Simulation summary

Co₂HfSi₂ (#139) (ε_biax = +1.5% in the (100) plane, all other strains zero) was studied in HSE06, where its lowest optical phonon at the zone centre (negative if imaginary) equals 131.0 cm⁻¹.

Within PBEsol, CdHg2Zn2Se5 (R3m) is found to have a bulk modulus of 55 GPa.

BiCsS₂ (#160) was studied in PBEsol, where its hole mass (harmonic mean over directions) equals 1.392 m_e, its shear modulus (Hill average) equals 20.83 GPa, its Young's modulus (Hill average) equals 53.30 GPa, its elastic constant C11 equals 65.40 GPa and its elastic constant C12 equals 26.06 GPa.

AsB₄NP₂ (#25) was studied in vdW-DF2, where its electron effective mass equals 0.39 m_e.

Nb₄Ta₃Ti (#123) was studied in PBEsol, where its density equals 11.45 g/cm³, its mean distance to the nearest neighbour equals 2.829 Å, its lattice constant a equals 4.626 Å, its lattice constant c equals 6.523 Å and its mean distance from the Ti site to its 8 nearest neighbours equals 2.833 Å.

AlBr₆Cs₂Na (#225) was studied in r2SCAN, where its mean electronic relative permittivity equals 3.043, its long-wavelength refractive index (mean over directions) equals 1.745 and its birefringence (extraordinary less ordinary index) equals 0.000.

BiIrTi (#216) was studied in r2SCAN, where its lattice constant a equals 6.272 Å, its density equals 12.09 g/cm³ and its mean distance to the nearest neighbour equals 2.716 Å.

BaO₃Pd (#12) was studied in PBEsol, where its volume equals 15 Å³/atom.